Within HSE, Co$_{7}$NiGe$_{4}$ (C2/m) (remark: doubtful: the cell isn't fully relaxed) is found to have a net magnetization of 0.82 μB per atom.

Sr$_{3}$MnN$_{3}$ (P6$_{3}$/m) ((0001) plane strained biaxially by -1%) was studied in HSE, where its largest atomic spin magnetic moment equals 1.859 μ_B.

Within GGA-PBEsol, LiCa$_{2}$AlSe$_{4}$ (I$\bar{4}$) is found to have a hole effective mass m$_{h}$* harmonically averaged over directions of 1.728 m₀, a shear modulus (VRH average) of 5.43 GPa, an E$_{VRH}$ of 15.26 GPa, a C11 of 51.81 GPa and a C12 of 33.26 GPa.

Ru2IrO6 (P-3m1) (+1.6% biaxial strain in the (0001) plane) was studied in GGA-PBEsol, where its density of states within about 0.2 eV of the Fermi energy equals 0.338 states/eV per atom, its strain energy E$_{s}$ equals 6.506 meV atom⁻¹ and its mean in-plane normal stress in the tension-positive convention equals 7.446 GPa.

C$_{2}$N$_{2}$S$_{2}$Se (Pnma) was studied in N12, where its electron effective mass equals 0.82 m₀.

CrV$_{2}$MoO$_{6}$ (R3) ((0001) plane strained biaxially by -0.8%) was studied in GGA-PBEsol, where its atomic volume equals 9.5 A^3/atom.

HfV2N3 (P21/m) was studied in rev-vdW-DF2, where its density of states within about 0.4 eV of the Fermi energy equals 0.499 states/eV per atom.

Within GW (G0W0 from PBE), CsCl-type MnV is found to have a density of states within about 0.2 eV of the Fermi energy of 0.497 states/eV per atom and an avg. Fermi velocity v$_{F}$ of 3.107 10⁵ m/s.